DFT results

compound & symmetry & theory & remark & result \\
\hline
Mo₄CrV₄ & C2/m, #12 & r²SCAN & - & mean bond length at the Mo site for 8-fold coordination 2.631 Å; mean bond length at the Cr site for 8-fold coordination 2.612 Å \\
AlWMoNb₃ & Cm, #8 & r²SCAN & - & mean bond length at the Mo site for 8-fold coordination 2.765 Å; mean bond length at the Nb site for 8-fold coordination 2.820 Å \\
FeMoCr & Cmmm, #65 & PBEsol & - & mean bond length at the Mo site for 8-fold coordination 2.539 Å \\
W₆Mo₂Ta & Imm2, #44 & r²SCAN & - & mean bond length at the Mo site for 8-fold coordination 2.749 Å \\
WMo₃Sb₆ & Cm, #8 & r²SCAN & - & mean bond length at the Mo site for 8-fold coordination 2.805 Å; mean bond length at the W site for 8-fold coordination 2.815 Å \\
W₃MoZr₆ & Amm2, #38 & r²SCAN & - & mean bond length at the Mo site for 8-fold coordination 2.888 Å \\
Co₂Mo₃Fe₉ & Amm2, #38 & r²SCAN & doubtful & mean bond length at the Mo site for 8-fold coordination 2.535 Å \\
Mo₂Cr₃V₄ & Cm, #8 & r²SCAN & - & mean bond length at the Mo site for 8-fold coordination 2.573 Å; mean bond length at the Cr site for 8-fold coordination 2.551 Å \\